Simulation summary

monoclinic MoReS4 (Cm) was studied in PBE+D3(BJ), where its enthalpy of formation equals -0.7 eV per atom. Within PBE, ZnCdHg2S3Se (Pmm2) is found to have an enthalpy of formation of -0.4 eV per atom. Within LDA, hexagonal BN (P-6m2) (remark: doubtful: it includes the strain energy of another functional's geometry) is found to have an enthalpy of formation of -1.5 eV per atom. Experiment gives BN (phase not stated) a formation enthalpy of -252 kJ/mol, or -1.31 eV/atom (298 K). Within r²SCAN+D3(BJ)-ATM, tetragonal HfZr2TiO8 (I-4) is found to have an enthalpy of formation of -3.7 eV per atom.